formula & symmetry & system & theory & remark & electron affinity [eV] & experimental value \\
\hline
GeSb2SeTe3 & R3m & sheet, 1 layer & LDA & doubtful & 5.18 & - \\
(10$\bar{1}$0) wurtzite boron nitride surface & - & 4.4 Å thick film & HSEsol & - & 0.92 & BN (cubic, F-43m): electron affinity = -0.3 eV \\
(100) Ge1 O4 Si1 surface & Cmmm, no. 65 & 9.2 Å thick film & WC & - & 5.24 & - \\
Al3 Ga1 S1 Se1 Te2 & - & two-dimensional structure & PBE & doubtful & 3.98 & - \\
CdHgSeTe & R3m & (11-20) surface, 4.5 Å film & RPBE & - & 3.38 & - \\
GeSi3 & C2/m & (001) surface, 20.0 Å film, hydrogen-capped & vdW-DF-cx & - & 3.92 & - \\
As1 Ge1 Se1 & - & two-dimensional structure & PBE & - & 3.88 & - \\
S1 Se1 Sn1 & P3m1, no. 156 & two-dimensional structure, 1-layer slab & r²SCAN+D3(BJ) & doubtful & 5.08 & - \\
hexagonal gallium telluride & P6$_3$/mmc, no. 194 & two-dimensional structure, 3-layer & PBE+D3+SOC & - & 4.17 & - \\
Ga4AlAs5 & R3m & (11-20) surface, 8.1 Å film & PBE & - & 3.96 & - \\
Ge3Si & P63mc & (10-10) surface, 10.4 Å film, hydrogen-capped & PW91 & - & 3.72 & - \\
(001) zirconium germanate surface & I4$_1$/a, no. 88 & 10.5 Å thick film & PBEsol & - & 3.65 & - \\